Simulation summary

InAl$_5$As$_4$P$_2$ (P3m1, trigonal), P = 4 GPa | r²SCAN | volume per atom 21.9 Å^3/atom
TaIrGe (P$\bar{4}$2m, tetragonal) | r2SCAN+D3(BJ) | volume per atom 18.1 Å^3/atom